Crystal & Space group & Case & Functional & Remark & me* [m_e] \\
\hline
Na2CdSiSeS3 & Cmm2 & - & GGA-PBEsol & - & 0.25 \\
Pb2Sn6Se7S & Cm, No. 8 & - & r2SCAN meta-GGA & - & 0.22 \\
K3BBi2 & C2/c, No. 15 & - & HSE06 hybrid DFT & - & 0.41 \\
BiSF & P63mc, No. 186 & - & r2SCAN+D3(BJ) & - & 0.56 \\
C6H4S4 & P-1 & at 4.5 GPa & r2SCAN+D3(BJ) & doubtful: the cell isn't fully relaxed & 1.93 \\
N (nitrogen) & C2/m, No. 12 & at 1 gigapascals & HSE06+D3 & - & 1.80 \\
CuS2O7 & P-1, No. 2 & at 3 gigapascals & r2SCAN meta-GGA & doubtful & 3.28 \\
CH7P7S4 & Pc & - & r2SCAN+D3(BJ) & - & 2.06 \\